* monoclinic HfO2 [P21/c], C on O's site next to a vacancy of O, on the O site with 4 Hf neighbours at a mean 2.20 Å and the O site with 4 Hf neighbours at a mean 2.20 Å, net spin 1 μB at charge -1 and 0 μB at charge -2, in a metastable form at charge -1: r²SCAN (remark: the host also self-traps holes; such values missed their lab check) emission linewidth at 0 K for hole capture by the -2 charge state 0.46 eV